When Ba3O (011) [Cmme, #67] is calculated with DFT (LDA), the work function Φ is 2.48 eV.
We ran the study of a defect (r2SCAN, against HSE06's band edges) on H_i in stannite Cu2HgSnTe4 and found that its defect formation energy (DFE) with EF at the center of the band gap, under defect-favoring growth conditions is 1.50 eV.
We ran DFT-PBEsol on O16Sn7W (010) [Immm, #71] and found that its work function Φ is 5.66 eV.
We ran DFT-r2SCAN on InMgPd14 [P4/mmm, #123] and found that its formation energy per atom is -0.25 eV/atom.
We ran DFT-HSE06 on Mg4O5Zn [C2/m, #12] and found that its computed electronic band gap is 5.46 eV.
When HfN6Sc3Ta2 (310) [Cmcm, #63] is calculated with DFT-r2SCAN, the surface energy σ is 2.06 J m⁻².
We ran r2SCAN+rVV10 on Na3Au3Bi2 [R-3m] and found that its average volume per atom is 25.1 Å3/atom.
When LaIn3S6 [P21/m] is calculated with DFT-r2SCAN, the density is 4.96 g cm⁻³, the energy relative to competing phases is 31 meV/atom and the crystal binding energy relative to isolated atoms is 4.07 eV/atom. Experiment gives LaIn3S6 (orthorhombic, Pbam) a density of 4.1 g/cm³ (directly measured density).